First-principles data

amorphous In-Zn-O with In:Zn = 1:1, O atom (bonded to 3 In and 1 Zn; 3.04 Å from the defect) at an O vacancy holding two H (charge 0; as two H on metals; the missing O was bonded to 2 In and 2 Zn; nearest metals Zn at 2.0 Å, In at 2.1 Å, Zn at 2.5 Å, In at 2.7 Å and In at 3.4 Å) | HSE06 on r2SCAN geometries (remark: such values missed their lab check; a learned potential made the glass; the structure isn't a minimum in HSE06) | ¹⁷O quadrupolar coupling constant C_Q -2.24 MHz
amorphous In-Zn-O with In:Zn = 1:2, O atom (bonded to 2 In and 2 Zn; to 1 In and 3 Zn without the defect; 3.75 Å from the defect) at interstitial H (charge -1; as a hydroxyl; nearest metals Zn at 2.5 Å, Zn at 2.5 Å, In at 2.7 Å, In at 2.9 Å and Zn at 3.0 Å) | DFT (r2SCAN) (remark: such values missed their lab check; a learned potential made the glass; it may ionize in a larger cell; metals trap two of the electrons, and in HSE06 such forms are almost never as stable as charge +1; includes a lasting rearrangement of the glass) | ¹⁷O quadrupolar coupling constant C_Q 3.64 MHz | quadrupolar asymmetry parameter ηQ 0.53
amorphous In-Ga-O with In:Ga = 1:5, O atom (bonded to 1 In and 2 Ga; 3.03 Å from the defect) at an O vacancy holding one H (charge -1; as H on metal; the missing O was bonded to 1 In and 2 Ga; nearest metals Ga at 1.8 Å, In at 2.1 Å, Ga at 2.1 Å, Ga at 3.4 Å and Ga at 3.6 Å) | DFT (r2SCAN) (remark: such values missed their lab check; a learned potential made the glass; metals trap two of the electrons, and in HSE06 such forms are almost never as stable as charge +1) | ¹⁷O quadrupolar coupling constant C_Q 4.41 MHz | quadrupolar asymmetry parameter ηQ 0.84
In-Ga-Zn oxide (amorphous, 4:1:1 metal atomic ratio), O atom (bonded to 3 In and 1 Zn; 2.70 Å from the defect) at an O vacancy holding one H (charge +1; as H on metal; the missing O was bonded to 3 In; nearest metals In at 2.1 Å, In at 2.2 Å, In at 2.2 Å, In at 3.0 Å and In at 3.5 Å) | HSE06 on r2SCAN geometries (remark: such values missed their lab check; a learned potential made the glass) | ¹⁷O quadrupolar coupling constant C_Q -1.22 MHz
amorphous In-Ga-Zn oxide (In:Ga:Zn = 1:1:4), O atom (bonded to 1 In and 4 Zn; to 1 In and 3 Zn without the defect; 2.95 Å from the defect) at interstitial H (charge +1; as a hydroxyl; nearest metals Zn at 2.4 Å, In at 2.5 Å, Zn at 2.5 Å, In at 2.6 Å and Zn at 2.7 Å) | LAK on r2SCAN geometries (remark: such values missed their lab check; a learned potential made the glass; includes a lasting rearrangement of the glass) | ¹⁷O quadrupolar coupling constant C_Q 2.33 MHz
amorphous In-Zn-O with In:Zn = 2:1, O atom (bonded to 4 In; 2.80 Å from the defect) at an O vacancy holding one H (charge +1; as H on metal; the missing O was bonded to 3 In; nearest metals In at 1.7 Å, In at 2.0 Å, In at 3.3 Å, Zn at 3.5 Å and In at 3.6 Å) | HSE06 on r2SCAN geometries (remark: such values missed their lab check; a learned potential made the glass; includes a lasting rearrangement of the glass) | ¹⁷O quadrupolar coupling constant C_Q 2.45 MHz
amorphous Ga-Zn-O with Ga:Zn = 1:2, O atom (bonded to 2 Ga and 1 Zn; 3.81 Å from the defect) at interstitial H (charge -1; as a hydroxyl; nearest metals Zn at 2.5 Å, Ga at 2.5 Å, Zn at 2.6 Å, Ga at 2.7 Å and Zn at 2.8 Å) | DFT (r2SCAN) (remark: such values missed their lab check; a learned potential made the glass; it may ionize in a larger cell; metals trap two of the electrons, and in HSE06 such forms are almost never as stable as charge +1) | ¹⁷O quadrupolar coupling constant C_Q 5.32 MHz | quadrupolar asymmetry parameter ηQ 0.60
amorphous InGaZnO4 (cooled at 3 K/ps), O atom (bonded to 1 Ga and 3 Zn; 2.87 Å from the defect) at an O vacancy with one H 2.2 Å away (charge -1; as H on metal; the missing O was bonded to 1 In, 1 Ga and 2 Zn; the metals nearest to the vacant site are Ga at 1.7 Å, Zn at 1.8 Å, Zn at 2.3 Å, In at 2.4 Å and Zn at 2.9 Å) | LAK on r2SCAN geometries (remark: such values missed their lab check; a learned potential made the glass; metals trap two of the electrons, and in HSE06 such forms are almost never as stable as charge +1) | ¹⁷O quadrupolar coupling constant C_Q 2.11 MHz
amorphous In-Ga-O with In:Ga = 3:1, O atom (bonded to 2 In and 1 Ga; 3.97 Å from the defect) at interstitial H (charge -1; as H on metal; nearest metals Ga at 1.6 Å, Ga at 2.9 Å, In at 2.9 Å, In at 3.0 Å and Ga at 3.2 Å) | LAK on r2SCAN geometries (remark: such values missed their lab check; a learned potential made the glass; usually not the lowest form at this charge) | ¹⁷O quadrupolar coupling constant C_Q 4.94 MHz
amorphous Ga-Zn-O with Ga:Zn = 5:1, O atom (bonded to 2 Ga and 1 Zn; 3.70 Å from the defect) at an O vacancy holding one H (charge +1; as H on metal; the missing O was bonded to 3 Ga; nearest metals Ga at 1.8 Å, Ga at 2.3 Å, Ga at 3.1 Å, Zn at 3.1 Å and Ga at 3.5 Å) | DFT (r2SCAN) (remark: such values missed their lab check; a learned potential made the glass) | ¹⁷O quadrupolar coupling constant C_Q 6.45 MHz | quadrupolar asymmetry parameter ηQ 0.52
amorphous In-Ga-Zn oxide (In:Ga:Zn = 3:1:1), O atom (neighbours Zn at 2.07 Å (which has 4 O), In at 2.10 Å (5 O), In at 2.27 Å (4 O), In at 2.29 Å (6 O); 1.7 Å from the defect) at an O vacancy (charge +2; the missing O was bonded to 2 In and 2 Zn; nearest metals In at 2.0 Å, In at 2.2 Å, Zn at 2.6 Å, Zn at 2.9 Å and Zn at 3.1 Å) | HSE06 on r2SCAN geometries (remark: such values missed their lab check; a learned potential made the glass; includes a lasting rearrangement of the glass) | ¹⁷O quadrupolar coupling constant C_Q 1.59 MHz | quadrupolar asymmetry parameter ηQ 0.56
In-Ga-Zn oxide (amorphous, 3:2:1 metal atomic ratio), O atom (bonded to 3 In; 2.34 Å from the defect) at interstitial H (charge -1; as H on metal; nearest metals Ga at 1.7 Å, In at 2.1 Å, In at 2.1 Å, In at 2.9 Å and Ga at 3.2 Å) | LAK on r2SCAN geometries (remark: such values missed their lab check; a learned potential made the glass; usually not the lowest form at this charge) | ¹⁷O quadrupolar coupling constant C_Q 4.32 MHz